Crystal & Case & Theory & Remark & Result \\
\hline
non-crystalline InGaZnO₄ & Ga atom (bonded to 4 O; 3.72 Å from the defect) at interstitial H (charge -1; as H on metal; nearest metals Zn at 1.6 Å, Zn at 1.8 Å, In at 2.7 Å, In at 2.7 Å and Zn at 3.2 Å) & HSE06 on r²SCAN geometries & such values missed their lab check; a learned potential made the glass; usually not the lowest form at this charge; includes a lasting rearrangement of the glass & C_Q(⁷¹Ga) -17.5 MHz \\
amorphous Ga-Zn-O with Ga:Zn = 1:1 & Ga atom (bonded to 4 O; 2.54 Å from the defect) at interstitial H (charge +1; as a hydroxyl; nearest metals Ga at 2.4 Å, Ga at 2.5 Å, Ga at 2.5 Å, Zn at 2.6 Å and Zn at 2.7 Å) & r²SCAN & such values missed their lab check; a learned potential made the glass & C_Q(⁷¹Ga) 12.9 MHz; η (EFG) 0.73 \\